We ran DFT-HSE06 on the (110) surface of ScHfRuCo (P4mm) (8.9 Å film) and found that its calculated band gap is 0.00 eV.